DFT results

formula & space group & functional & lowest optical phonon at the zone centre (negative if imaginary) [cm⁻¹] \\
\hline
Hg3ZnS2Se2 & Cmm2 & DFT-r2SCAN & 13.51 \\